DFT results

At the mBEEF level, AlIrO4 (P2_1/c) shows a formation energy of -1.83 eV per atom.
At the r²SCAN level, a neutral Se antisite on the S site in ordered Cs2S0.5Se0.5 (R-3m) (calculated in a cell of 24 atoms) shows a computed widest gap near the Fermi level of 2.224 eV and a computed gap between filled and empty levels of 2.224 eV.
At the HSE12 level, a (1 0 0) slab of BiIn3Se (P2_1/m) (6.5 Å thick layer) shows a computed band gap of 0.00 eV.
At the HSE06 level, Cd substituting for Sn in Hf3C2Sn (P63/mmc) (1 in 6) shows a substitution energy of 0.41 eV.